Calculated properties

According to r²SCAN, Sr6Ge in No. 11 has a volume of 47.0 Å³/atom.